Relaxed structures from a DFT study of B on Ge's site at the 90° Shockley partial in Ge (Fd-3m)

They can include metastable forms and reference structures, such as a clean host or a free molecule. Learned potentials proposed many of the starting structures, and made any amorphous part.

The defect in the dipole's cell (BGe575, charge -1), relaxed in r2SCAN:
576
Lattice="19.6666 -19.7399 -0.006 21.9507 19.7399 -0.0039 0 0 16.0607" pbc="T T T"
Ge 17.174 -13.56 0.046
Ge 24.101 -13.558 0.04
Ge 19.487 -12.739 0.037
Ge 26.369 -12.689 0.028
Ge 12.452 -10.291 0.033
Ge 14.79 -9.452 -0.002
Ge 7.803 -6.965 0.05
Ge 10.131 -6.049 0.048
Ge 32.068 6.04 0.038
Ge 34.402 6.945 0.041
Ge 27.418 9.451 -0.005
Ge 29.765 10.263 0.017
Ge 15.834 12.702 0.033
Ge 22.709 12.748 0.039
Ge 18.098 13.579 0.039
Ge 25.022 13.567 0.048
Ge 21.927 -16.855 0.102
Ge 17.249 -16.023 0.08
Ge 10.118 -3.523 0.071
Ge 33.167 -2.988 0.095
Ge 5.272 -2.872 0.116
Ge 36.878 2.882 0.078
Ge 9.037 3.027 0.117
Ge 4.532 3.728 0.102
Ge 17.991 16.036 0.092
Ge 24.914 16.029 0.095
Ge 20.263 16.872 0.103
Ge 39.607 -0.406 0.192
Ge 2.577 0.423 0.204
Ge 4.934 -0.411 0.27
Ge 37.248 0.428 0.254
Ge 32.725 -0.599 0.509
Ge 9.484 0.648 0.55
Ge 30.356 -0.646 1.486
Ge 11.862 0.666 1.491
Ge 16.453 -0.413 1.761
Ge 23.409 -0.401 1.821
Ge 18.816 0.415 1.822
Ge 25.77 0.427 1.757
Ge 29.775 -10.223 1.934
Ge 32.086 -7.084 1.929
Ge 25.23 -6.985 1.937
Ge 20.665 -6.16 1.94
Ge 27.531 -6.179 1.913
Ge 20.78 -3.697 1.897
Ge 27.593 -3.738 1.872
Ge 13.731 -3.629 1.897
Ge 29.906 -3.027 1.857
Ge 16.135 -2.863 1.89
Ge 23.113 -2.853 1.885
Ge 19.113 2.868 1.883
Ge 26.087 2.876 1.888
Ge 12.309 3.048 1.863
Ge 28.488 3.639 1.892
Ge 21.45 3.71 1.891
Ge 14.624 3.755 1.876
Ge 14.68 6.195 1.918
Ge 21.549 6.173 1.939
Ge 16.982 6.999 1.941
Ge 23.88 6.996 1.948
Ge 10.119 7.101 1.936
Ge 12.432 10.24 1.939
Ge 15.988 -12.745 2.05
Ge 22.949 -12.732 2.04
Ge 15.968 -10.272 2.01
Ge 22.915 -10.275 1.993
Ge 18.298 -9.454 1.996
Ge 11.289 -9.426 2.042
Ge 25.206 -9.431 1.979
Ge 18.335 -6.988 1.951
Ge 11.303 -6.916 2.045
Ge 34.354 -6.232 2.036
Ge 13.662 -6.115 1.958
Ge 28.548 6.124 1.956
Ge 7.847 6.256 2.047
Ge 30.909 6.916 2.037
Ge 17 9.445 1.984
Ge 30.92 9.424 2.04
Ge 23.91 9.463 1.994
Ge 19.291 10.29 1.994
Ge 26.241 10.278 2.007
Ge 19.248 12.748 2.041
Ge 26.212 12.751 2.05
Ge 18.453 -16.845 2.101
Ge 20.751 -16.02 2.096
Ge 13.662 -13.584 2.064
Ge 20.655 -13.562 2.051
Ge 6.59 -6.156 2.065
Ge 34.29 -3.796 2.096
Ge 6.506 -3.678 2.108
Ge 36.516 -2.876 2.11
Ge 8.824 -2.772 2.119
Ge 33.373 2.784 2.08
Ge 5.68 2.894 2.122
Ge 35.69 3.681 2.097
Ge 7.904 3.823 2.113
Ge 21.543 13.574 2.053
Ge 21.43 16.032 2.102
Ge 23.723 16.859 2.111
Ge 1.459 -0.416 2.204
Ge 40.724 0.432 2.194
Ge 36.151 -0.425 2.293
Ge 6.044 0.442 2.302
Ge 8.426 -0.328 2.487
Ge 33.773 0.346 2.468
Ge 12.932 -0.311 3.574
Ge 29.286 0.327 3.57
Ge 26.887 -0.411 3.741
Ge 15.332 0.426 3.745
Ge 19.935 -0.416 3.838
Ge 22.289 0.43 3.837
Ge 28.628 -9.441 3.944
Ge 28.631 -7.022 3.926
Ge 30.946 -6.316 3.925
Ge 24.117 -6.143 3.94
Ge 30.951 -3.914 3.891
Ge 17.285 -3.697 3.904
Ge 24.224 -3.684 3.896
Ge 19.646 -2.871 3.901
Ge 26.543 -2.857 3.871
Ge 12.56 -2.762 3.897
Ge 29.652 2.777 3.895
Ge 15.679 2.872 3.874
Ge 22.576 2.885 3.901
Ge 18.001 3.697 3.898
Ge 24.935 3.709 3.903
Ge 11.257 3.932 3.896
Ge 18.097 6.156 3.942
Ge 11.262 6.334 3.931
Ge 13.577 7.038 3.93
Ge 13.578 9.458 3.949
Ge 26.367 -12.69 4.043
Ge 19.46 -10.274 4.009
Ge 26.338 -10.255 3.992
Ge 14.793 -9.449 4.014
Ge 21.772 -9.446 3.996
Ge 14.825 -6.964 3.971
Ge 21.807 -6.984 3.953
Ge 17.179 -6.164 3.954
Ge 25.034 6.175 3.953
Ge 20.408 6.996 3.953
Ge 27.388 6.972 3.969
Ge 20.435 9.458 3.997
Ge 27.415 9.456 4.013
Ge 15.867 10.273 3.995
Ge 22.748 10.284 4.009
Ge 29.755 10.286 4.048
Ge 15.831 12.71 4.045
Ge 21.917 -16.856 4.117
Ge 17.274 -16.018 4.109
Ge 17.176 -13.557 4.065
Ge 24.099 -13.559 4.055
Ge 19.489 -12.737 4.053
Ge 12.453 -10.283 4.051
Ge 7.8 -6.95 4.072
Ge 10.132 -6.044 4.066
Ge 10.119 -3.52 4.088
Ge 33.168 -3.007 4.124
Ge 5.273 -2.875 4.132
Ge 36.918 2.882 4.123
Ge 9.038 3.027 4.131
Ge 32.091 3.526 4.08
Ge 4.525 3.726 4.117
Ge 32.075 6.049 4.061
Ge 34.407 6.953 4.066
Ge 22.709 12.747 4.054
Ge 18.1 13.575 4.056
Ge 25.023 13.566 4.064
Ge 17.996 16.028 4.113
Ge 24.914 16.028 4.111
Ge 20.266 16.869 4.119
Ge 39.616 -0.409 4.211
Ge 2.573 0.422 4.219
Ge 4.932 -0.412 4.285
Ge 37.261 0.423 4.279
Ge 32.721 -0.628 4.553
Ge 9.485 0.648 4.565
Ge 30.348 -0.648 5.506
Ge 11.863 0.666 5.506
Ge 16.453 -0.413 5.778
Ge 23.41 -0.4 5.838
Ge 18.816 0.415 5.841
Ge 25.772 0.428 5.777
Ge 29.775 -10.223 5.949
Ge 32.086 -7.084 5.945
Ge 27.531 -6.179 5.929
Ge 20.781 -3.697 5.913
Ge 27.592 -3.739 5.888
Ge 13.731 -3.629 5.913
Ge 29.904 -3.029 5.874
Ge 16.136 -2.863 5.906
Ge 23.114 -2.853 5.901
Ge 19.113 2.868 5.905
Ge 26.087 2.877 5.905
Ge 12.309 3.048 5.877
Ge 28.488 3.639 5.916
Ge 21.45 3.71 5.919
Ge 14.624 3.755 5.89
Ge 14.68 6.195 5.932
Ge 15.968 -10.272 6.027
Ge 22.915 -10.275 6.009
Ge 18.298 -9.454 6.011
Ge 25.207 -9.431 5.995
Ge 18.335 -6.988 5.967
Ge 25.23 -6.985 5.953
Ge 20.666 -6.16 5.956
Ge 13.663 -6.115 5.975
Ge 28.548 6.124 5.973
Ge 21.549 6.173 5.957
Ge 16.982 7 5.954
Ge 23.88 6.996 5.969
Ge 10.118 7.102 5.951
Ge 17 9.446 5.996
Ge 23.91 9.462 6.013
Ge 12.432 10.241 5.955
Ge 19.291 10.29 6.01
Ge 26.241 10.277 6.028
Ge 18.454 -16.845 6.134
Ge 20.751 -16.019 6.12
Ge 13.662 -13.584 6.087
Ge 20.655 -13.562 6.068
Ge 15.988 -12.745 6.068
Ge 22.95 -12.732 6.056
Ge 11.289 -9.426 6.062
Ge 11.303 -6.916 6.062
Ge 6.59 -6.156 6.09
Ge 34.356 -6.236 6.055
Ge 34.294 -3.802 6.124
Ge 6.505 -3.678 6.128
Ge 36.517 -2.877 6.127
Ge 8.824 -2.771 6.136
Ge 5.68 2.894 6.134
Ge 35.69 3.681 6.121
Ge 7.904 3.824 6.126
Ge 7.847 6.256 6.062
Ge 30.909 6.916 6.06
Ge 30.92 9.424 6.058
Ge 19.248 12.747 6.059
Ge 26.212 12.751 6.067
Ge 21.543 13.574 6.069
Ge 21.43 16.032 6.12
Ge 23.723 16.859 6.128
Ge 1.459 -0.417 6.222
Ge 40.725 0.431 6.215
Ge 33.372 2.787 6.162
Ge 36.153 -0.426 6.313
Ge 6.044 0.442 6.316
Ge 8.426 -0.328 6.501
Ge 33.774 0.344 6.495
Ge 12.93 -0.313 7.589
Ge 29.294 0.336 7.593
Ge 26.896 -0.406 7.76
Ge 15.331 0.425 7.761
Ge 28.634 -7.018 7.942
Ge 30.948 -6.309 7.941
Ge 30.955 -3.904 7.909
Ge 17.286 -3.698 7.92
Ge 24.227 -3.682 7.912
Ge 19.648 -2.871 7.917
Ge 26.545 -2.852 7.888
Ge 12.559 -2.763 7.913
Ge 19.939 -0.416 7.855
Ge 22.295 0.432 7.856
Ge 29.662 2.787 7.919
Ge 15.675 2.871 7.89
Ge 22.593 2.886 7.924
Ge 17.995 3.698 7.914
Ge 24.964 3.705 7.937
Ge 11.257 3.931 7.91
Ge 11.261 6.333 7.946
Ge 13.577 7.036 7.944
Ge 19.459 -10.276 8.025
Ge 26.339 -10.252 8.007
Ge 14.79 -9.451 8.031
Ge 21.771 -9.445 8.011
Ge 28.629 -9.439 7.959
Ge 14.824 -6.967 7.987
Ge 21.807 -6.984 7.968
Ge 17.179 -6.165 7.97
Ge 24.118 -6.142 7.956
Ge 18.095 6.158 7.957
Ge 25.04 6.173 7.972
Ge 20.406 6.997 7.969
Ge 27.394 6.967 7.992
Ge 13.578 9.456 7.964
Ge 20.434 9.459 8.013
Ge 27.418 9.451 8.031
Ge 15.869 10.268 8.009
Ge 22.746 10.285 8.025
Ge 21.927 -16.855 8.133
Ge 17.251 -16.022 8.137
Ge 17.175 -13.559 8.083
Ge 24.101 -13.558 8.07
Ge 19.488 -12.739 8.069
Ge 26.369 -12.688 8.058
Ge 12.452 -10.29 8.069
Ge 7.803 -6.964 8.094
Ge 10.131 -6.048 8.084
Ge 10.118 -3.523 8.104
Ge 33.172 -2.993 8.148
Ge 5.272 -2.872 8.148
Ge 9.037 3.027 8.146
Ge 4.532 3.728 8.132
Ge 32.068 6.041 8.084
Ge 34.402 6.946 8.09
Ge 29.764 10.264 8.079
Ge 15.834 12.702 8.061
Ge 22.708 12.747 8.07
Ge 18.099 13.578 8.074
Ge 25.022 13.566 8.081
Ge 17.991 16.033 8.135
Ge 24.914 16.028 8.127
Ge 20.263 16.872 8.137
Ge 39.609 -0.407 8.231
Ge 2.577 0.423 8.235
Ge 36.881 2.882 8.166
Ge 32.096 3.523 8.167
Ge 4.934 -0.411 8.3
Ge 37.249 0.425 8.304
Ge 32.73 -0.608 8.588
Ge 9.484 0.649 8.58
Ge 30.36 -0.638 9.531
Ge 11.862 0.666 9.521
Ge 16.452 -0.415 9.793
Ge 25.787 0.433 9.799
Ge 27.532 -6.176 9.945
Ge 20.784 -3.696 9.929
Ge 27.596 -3.735 9.904
Ge 13.73 -3.634 9.929
Ge 29.906 -3.02 9.891
Ge 16.134 -2.865 9.921
Ge 23.118 -2.85 9.917
Ge 23.422 -0.398 9.856
Ge 18.814 0.415 9.855
Ge 19.109 2.868 9.918
Ge 26.14 2.878 9.941
Ge 12.307 3.047 9.893
Ge 21.445 3.71 9.93
Ge 14.622 3.754 9.906
Ge 14.679 6.194 9.947
Ge 15.966 -10.276 10.043
Ge 22.917 -10.274 10.024
Ge 29.774 -10.224 9.964
Ge 18.296 -9.455 10.027
Ge 25.207 -9.429 10.01
Ge 32.086 -7.087 9.959
Ge 18.336 -6.989 9.982
Ge 25.232 -6.983 9.968
Ge 20.666 -6.159 9.971
Ge 13.66 -6.121 9.991
Ge 28.57 3.627 9.988
Ge 28.564 6.111 9.988
Ge 21.55 6.173 9.972
Ge 16.981 6.999 9.97
Ge 23.881 6.997 9.984
Ge 10.119 7.101 9.965
Ge 17 9.445 10.013
Ge 23.91 9.463 10.027
Ge 12.431 10.238 9.969
Ge 19.29 10.29 10.026
Ge 26.241 10.276 10.043
Ge 18.466 -16.844 10.143
Ge 20.76 -16.018 10.131
Ge 13.661 -13.596 10.109
Ge 20.658 -13.56 10.083
Ge 15.984 -12.748 10.083
Ge 22.952 -12.73 10.071
Ge 11.285 -9.437 10.08
Ge 11.302 -6.924 10.078
Ge 6.588 -6.153 10.102
Ge 34.357 -6.244 10.068
Ge 34.295 -3.814 10.135
Ge 6.505 -3.676 10.141
Ge 36.506 -2.862 10.146
Ge 7.906 3.824 10.142
Ge 7.847 6.256 10.077
Ge 30.935 6.855 10.122
Ge 30.931 9.381 10.091
Ge 19.248 12.747 10.074
Ge 26.212 12.75 10.082
Ge 21.542 13.575 10.084
Ge 21.43 16.032 10.135
Ge 23.723 16.859 10.143
Ge 8.824 -2.771 10.151
Ge 1.462 -0.416 10.236
Ge 40.73 0.433 10.229
Ge 5.682 2.895 10.15
Ge 35.615 3.669 10.163
Ge 36.12 -0.405 10.338
Ge 6.045 0.442 10.332
Ge 33.23 2.878 10.381
Ge 8.427 -0.328 10.517
Ge 33.736 0.405 10.541
Ge 12.93 -0.313 11.604
Ge 29.36 0.42 11.609
Ge 26.946 -0.376 11.772
Ge 15.33 0.425 11.775
Ge 30.946 -3.921 11.921
Ge 17.283 -3.703 11.935
Ge 24.24 -3.67 11.927
Ge 19.645 -2.873 11.931
Ge 12.559 -2.764 11.927
Ge 26.562 -2.831 11.902
Ge 19.936 -0.418 11.868
Ge 22.292 0.431 11.867
Ge 15.674 2.871 11.905
Ge 22.584 2.885 11.931
Ge 29.969 2.876 11.943
Ge 17.994 3.697 11.928
Ge 24.949 3.707 11.933
Ge 11.256 3.931 11.926
Ge 19.463 -10.272 12.039
Ge 26.337 -10.255 12.022
Ge 14.775 -9.472 12.045
Ge 21.774 -9.441 12.026
Ge 28.627 -9.443 11.974
Ge 14.817 -6.981 12.002
Ge 21.812 -6.979 11.983
Ge 28.629 -7.025 11.956
Ge 30.943 -6.322 11.955
Ge 17.173 -6.172 11.984
Ge 24.123 -6.134 11.97
Ge 18.095 6.157 11.973
Ge 25.043 6.174 11.984
Ge 11.261 6.333 11.961
Ge 13.577 7.036 11.96
Ge 20.406 6.997 11.984
Ge 27.4 6.963 12
Ge 27.419 9.448 12.044
Ge 13.578 9.456 11.979
Ge 20.434 9.459 12.028
Ge 15.869 10.267 12.026
Ge 22.746 10.285 12.04
Ge 21.927 -16.855 12.148
Ge 17.273 -16.016 12.14
Ge 17.179 -13.555 12.095
Ge 24.101 -13.559 12.085
Ge 19.491 -12.734 12.084
Ge 26.368 -12.69 12.073
Ge 12.434 -10.331 12.081
Ge 7.801 -6.958 12.102
Ge 10.131 -6.047 12.096
Ge 10.118 -3.523 12.118
B 32.112 3.556 12.093
Ge 4.532 3.727 12.148
Ge 32.082 5.761 12.091
Ge 34.353 6.889 12.096
Ge 29.761 10.275 12.079
Ge 15.834 12.702 12.077
Ge 22.708 12.748 12.085
Ge 18.098 13.58 12.087
Ge 25.021 13.567 12.095
Ge 17.99 16.036 12.146
Ge 24.914 16.029 12.141
Ge 33.166 -3.029 12.156
Ge 5.272 -2.872 12.162
Ge 39.612 -0.407 12.241
Ge 2.578 0.423 12.25
Ge 36.912 2.896 12.153
Ge 9.037 3.027 12.162
Ge 20.263 16.872 12.15
Ge 4.934 -0.41 12.316
Ge 37.26 0.436 12.308
Ge 32.723 -0.659 12.586
Ge 9.484 0.649 12.595
Ge 30.352 -0.656 13.529
Ge 11.862 0.666 13.536
Ge 16.452 -0.415 13.807
Ge 25.785 0.433 13.796
Ge 20.784 -3.696 13.942
Ge 27.59 -3.741 13.917
Ge 13.73 -3.634 13.943
Ge 29.898 -3.033 13.902
Ge 16.134 -2.865 13.935
Ge 23.118 -2.85 13.929
Ge 23.42 -0.398 13.864
Ge 18.814 0.415 13.869
Ge 19.109 2.868 13.931
Ge 26.137 2.878 13.914
Ge 33.216 2.882 13.907
Ge 12.307 3.047 13.908
Ge 28.562 3.633 13.89
Ge 21.445 3.71 13.941
Ge 14.622 3.754 13.921
Ge 22.916 -10.275 14.039
Ge 29.774 -10.225 13.98
Ge 18.296 -9.455 14.04
Ge 25.206 -9.431 14.025
Ge 32.086 -7.088 13.975
Ge 18.335 -6.989 13.997
Ge 25.23 -6.986 13.983
Ge 20.666 -6.159 13.985
Ge 27.529 -6.18 13.959
Ge 13.66 -6.121 14.003
Ge 28.564 6.113 14.004
Ge 14.68 6.194 13.963
Ge 21.55 6.173 13.985
Ge 30.939 6.853 14.036
Ge 16.981 6.999 13.986
Ge 23.881 6.997 13.995
Ge 10.119 7.1 13.981
Ge 16.999 9.445 14.029
Ge 23.909 9.463 14.041
Ge 12.431 10.238 13.985
Ge 19.29 10.29 14.04
Ge 20.76 -16.018 14.147
Ge 13.66 -13.598 14.101
Ge 20.658 -13.561 14.097
Ge 15.982 -12.749 14.095
Ge 22.951 -12.731 14.086
Ge 15.966 -10.277 14.055
Ge 11.286 -9.437 14.084
Ge 11.302 -6.924 14.089
Ge 6.588 -6.153 14.114
Ge 34.358 -6.246 14.086
Ge 34.295 -3.816 14.15
Ge 35.608 3.666 14.112
Ge 7.847 6.256 14.093
Ge 30.932 9.38 14.068
Ge 26.241 10.277 14.054
Ge 19.248 12.748 14.087
Ge 26.212 12.751 14.096
Ge 21.542 13.575 14.099
Ge 21.43 16.032 14.148
Ge 18.466 -16.844 14.154
Ge 6.505 -3.676 14.155
Ge 36.504 -2.858 14.154
Ge 8.824 -2.771 14.165
Ge 40.729 0.432 14.241
Ge 5.682 2.895 14.166
Ge 7.906 3.823 14.158
Ge 23.723 16.859 14.157
Ge 1.462 -0.416 14.251
Ge 36.119 -0.399 14.33
Ge 6.045 0.442 14.347
Ge 8.427 -0.328 14.532
Ge 33.739 0.439 14.472
Ge 12.93 -0.313 15.619
Ge 29.291 0.331 15.614
Ge 26.893 -0.408 15.784
Ge 15.33 0.425 15.79
Ge 30.953 -3.91 15.934
Ge 17.286 -3.698 15.949
Ge 24.225 -3.683 15.942
Ge 19.648 -2.871 15.945
Ge 26.543 -2.854 15.917
Ge 12.559 -2.764 15.942
Ge 19.938 -0.416 15.881
Ge 22.294 0.432 15.878
Ge 29.659 2.785 15.933
Ge 15.675 2.871 15.92
Ge 22.592 2.886 15.938
Ge 17.995 3.697 15.943
Ge 24.962 3.706 15.931
Ge 11.257 3.931 15.942
Ge 26.339 -10.254 16.037
Ge 21.771 -9.446 16.041
Ge 28.629 -9.44 15.99
Ge 14.824 -6.967 16.016
Ge 21.806 -6.984 15.998
Ge 28.633 -7.02 15.971
Ge 30.947 -6.313 15.97
Ge 17.178 -6.165 15.999
Ge 24.117 -6.143 15.985
Ge 18.095 6.157 15.988
Ge 25.04 6.173 15.996
Ge 11.261 6.333 15.977
Ge 13.577 7.036 15.976
Ge 20.406 6.997 15.998
Ge 27.394 6.969 16.008
Ge 13.578 9.456 15.995
Ge 20.434 9.459 16.042
Ge 15.869 10.267 16.043
Ge 19.459 -10.276 16.053
Ge 32.097 3.523 16.052
Ge 22.746 10.285 16.054
